Computed values

the reaction RuCl2(CO)3* → RuCl2(CO)2* + CO* on Ru(0001) precovered with 7.9 NH per nm² (1.02 nm² cell) was studied in r2SCAN+rVV10//rev-vdW-DF2 (remark: the same calculation in rev-vdW-DF2 missed its lab check on clean surfaces' barriers; the barrier may be too high, as the path starts above the reactants' lowest state; the layer rearranges into a higher form than its reference, and a lower one may exist), where its ETS − E(gas-phase reactant) equals -3.66 eV and its coverage-induced shift of the transition-state energy from its clean-surface value, both relative to the gas phase equals 1.56 eV.